Tl2BO4F [P-3m1]
functional: r²SCAN+rVV10
net magnetization: 0.0 μ_B/atom